Simulation summary

We ran HSE06 on r2SCAN geometries on Zn-doped AlAs (F-43m, 6.8×10²⁰ cm⁻³, 3.12% of Al sites substituted) (periodic dopants in charge state q = 0, undoped lattice parameters from r2SCAN, w/o SOC) (remark: not checked against measurements) and found that its no. of itinerant holes per dopant atom is 1 and its computed intrinsic band gap of the host material is 2.086 eV. We ran LAK on r2SCAN geometries on InAs (F-43m) with Ca on 1.56% of the In sites (2.8×10²⁰ cm⁻³) (periodic array of neutral dopants, at the undoped r2SCAN+rVV10 lattice, no spin-orbit coupling) (remark: not checked against measurements) and found that its no. of itinerant holes per dopant atom is 1. We ran TASK on r2SCAN geometries on crystalline SiGe (F-43m) containing 6.25 Zn_Ge impurities per hundred Ge sites (1.5×10²¹ cm⁻³) (atomically ordered alloy, neutral dopants on a regular lattice, r2SCAN cell of the dopant-free crystal, SOC off) (remark: not checked against measurements) and found that its no. of itinerant holes per dopant atom is 2. We ran LAK on r2SCAN geometries on Mg-doped GaSb (F-43m, 5.5×10²⁰ cm⁻³, 3.12% of Ga sites substituted) (without spin-orbit coupling, r2SCAN+rVV10 cell size and shape kept as before doping, periodically spaced neutral dopants) (remark: not checked against measurements) and found that its no. of itinerant holes per dopant atom is 1. We ran r²SCAN on N-doped CdTe (F-43m, 4.5×10²⁰ cm⁻³, 3.12% of Te sites substituted) (without spin-orbit coupling, r2SCAN+rVV10 cell size and shape kept as before doping, periodically spaced neutral dopants) (remark: not checked against measurements) and found that its no. of itinerant holes per dopant atom is 1. We ran LAK on r2SCAN geometries on Si-doped InSb (F-43m, 2.3×10²⁰ cm⁻³, 1.56% of Sb sites substituted) (without spin-orbit coupling, r2SCAN+rVV10 cell size and shape kept as before doping, periodically spaced neutral dopants) (remark: not checked against measurements) and found that its no. of itinerant holes per dopant atom is 1. When crystalline GaP (F-43m) containing 6.25 Zn_Ga impurities per hundred Ga sites (1.5×10²¹ cm⁻³) (periodic dopants in charge state q = 0, undoped lattice parameters from r2SCAN, w/o SOC) is calculated with r²SCAN (remark: not checked against measurements), the no. of itinerant holes per dopant atom is 1. We ran HSE06 on r2SCAN geometries on Si-doped BAs (F-43m, 5.7×10²⁰ cm⁻³, 1.56% of As sites substituted) (periodic dopants in charge state q = 0, undoped lattice parameters from r2SCAN, w/o SOC) (remark: not checked against measurements) and found that its no. of itinerant holes per dopant atom is 1 and its computed intrinsic band gap of the host material is 1.821 eV. We ran LAK on r2SCAN geometries on AlP (F-43m) with Mg on 6.25% of the Al sites (1.5×10²¹ cm⁻³) (periodic array of neutral dopants, at the undoped r2SCAN lattice, no spin-orbit coupling) (remark: not checked against measurements) and found that its no. of itinerant holes per dopant atom is 1.